DFT results

[DFT-PBEsol] SiC (space group F-43m), in tension along [210], other stresses relaxed: σ_true at 1% tensile strain = 3.94 GPa, σ_true at 2.5% tensile strain = 9.75 GPa, σ_true at 5% tensile strain = 19.0 GPa, σ_true at 7.5% tensile strain = 27.6 GPa, σ_true at 10% tensile strain = 35.3 GPa, σ_true at 12.5% tensile strain = 41.8 GPa
[dielectric-dependent range-separated hybrid r2SCAN] W monovacancy in 2% biaxially tensile-strained freestanding single-layer 2H-WS₂ (remark: a charge is only barely stable; such values missed their lab check): (-/2-) double acceptor level above the valence band = 2.31 eV, (-/2-) double acceptor level below the conduction band = 0.11 eV, vacuum-referenced (-1/-2) charge transition level = -4.01 eV
[r2SCAN with HSE06 band edges] Al₇BN₈ (space group Cm, #8), point defect Er_Al, ordered alloy, Wyckoff 4b, NN: 4 N, d_avg = 1.90 Å, Δμi = 0 vs. pure elements (remark: not converged with the cell's size; the guest's 4f shell is frozen; not checked against measurements): formation energy with the Fermi level at midgap = 1.08 eV, most stable charge state with the Fermi level at midgap = 0.00 e
[DFT-PBEsol] layered hexagonal (held flat) GaN with Zn on 16.7% of the cation sites and Si on 16.7% of the cation sites, clamped to the wurtzite phase's (0001) plane at +2% biaxial strain, one quasi-random Ga32Zn8Si8N48 cell (remark: not checked against measurements): ΔE vs. wurtzite film = 448.7 meV per formula unit
[DFT-r2SCAN] an extra Co atom in hydrogenated amorphous silicon carbonitride (SiCN:H) with 21% H, mean over cells' lowest sites (remark: not checked against measurements; the glass is a bond-switching model; the guest binds to a flaw of the glass in some cells; inside a band): (3+/2+) triple donor level above the valence band = -0.49 eV
[r2SCAN on HSE06 geometries] InGaZnO₄ (IGZO) (space group P2/m, #10), (Li_Zn + Fᵢ) complex, Ga and Zn ordered in rows, charge -1, spin 1/2, about C1 symmetry, nucleus: In with 6 O at 2.14 to 2.23 Å, 5.04 Å from the atom with the most spin: local spin population from Voronoi analysis = 0.000 electrons
[r2SCAN on r2SCAN+rVV10 geometries] bare MgO(100), Ti atom (bonded to 4 O, and to O of the surface) of intact adsorbed Ti(OiPr)4, coverage 0.57 per nm²: ground-state partial charge on Ti from Bader analysis = 2.24 e
[DFT-HSE06] interstitial-type H defect near the boundary of non-crystalline ZrO₂ on non-crystalline Al₂O₃, amorphous Al₂O₃ layer, 0.3 Å away from interface 2, bonded to 1 oxygen when the charge is +1 and to 2 zirconium when it is -1 (remark: one site in one model; its depth differs with its charge; this method missed its lab check): Et − Ev (+1/-1), a-ZrO₂ = 3.61 eV, Ec − E(+1/-1), amorphous ZrO₂ = 1.45 eV, Et − Ev (+1/-1), a-Al₂O₃ = 3.22 eV, Ec − E(+1/-1), amorphous Al₂O₃ = 2.21 eV